Calculated properties

PBEsol predicts that GaAl2P2Sb (space group Cm) has a Sb-site bond length averaged over the 4 nearest neighbours of 2.624 Å.